Computed values

At the DFT-PBEsol level, wurtzite GaN with Sc on 25% of the cation sites (stress-free, one quasi-random Ga36Sc12N48 cell) (remark: not checked against measurements) shows a basal-plane static dielectric constant at fixed strain of 10.98 and a low-frequency dielectric constant for E ∥ c, clamped cell of 13.21.
At the DFT (LDA) level, wurtzite GaN with Zn on 25% of the cation sites and Ti on 25% of the cation sites (stress-free, one quasi-random Ga24Zn12Ti12N48 cell) (remark: not checked against measurements) shows a basal-plane static dielectric constant at fixed strain of 12.51 and a low-frequency dielectric constant for E ∥ c, clamped cell of 14.38.
According to r2SCAN+rVV10, wurtzite Al0.75Sc0.25N doped with 12.5% Y on the cation sites (stress-free, one quasi-random Al30Sc12Y6N48 cell) has a basal-plane static dielectric constant at fixed strain of 10.01 and a low-frequency dielectric constant for E ∥ c, clamped cell of 14.22.
At the DFT-PBEsol level, wurtzite AlN with La on 16.7% of the cation sites ((0001) film at -1% biaxial strain, one quasi-random Al40La8N48 cell) (remark: not checked against measurements) shows a basal-plane static dielectric constant at fixed strain of 11.79 and a low-frequency dielectric constant for E ∥ c, clamped cell of 13.88.
According to DFT-PBEsol, wurtzite AlN doped with 8.33% Yb on the cation sites (stress-free, one quasi-random Al44Yb4N48 cell) has a basal-plane static dielectric constant at fixed strain of 8.74 and a low-frequency dielectric constant for E ∥ c, clamped cell of 10.68.
At the DFT-r2SCAN level, wz-GaN:Li,Ti with 12.5% Li and 25% Ti as percentages of all cation sites (stress-free, one quasi-random Ga30Ti12Li6N48 cell) (remark: not checked against measurements) shows a basal-plane static dielectric constant at fixed strain of 11.51 and a low-frequency dielectric constant for E ∥ c, clamped cell of 16.76.
At the r2SCAN+rVV10 level, wz-AlN:Mg,Hf with 8.33% Mg and 8.33% Hf as percentages of all cation sites ((0001) film at +1% biaxial strain, one quasi-random Al40Mg4Hf4N48 cell) (remark: not checked against measurements) shows a basal-plane static dielectric constant at fixed strain of 8.47 and a low-frequency dielectric constant for E ∥ c, clamped cell of 11.12.
According to DFT-r2SCAN, wurtzite AlN doped with 16.7% Y on the cation sites ((0001) film at +2% biaxial strain, one quasi-random Al40Y8N48 cell) (remark: not checked against measurements) has a basal-plane static dielectric constant at fixed strain of 9.54 and a low-frequency dielectric constant for E ∥ c, clamped cell of 11.97.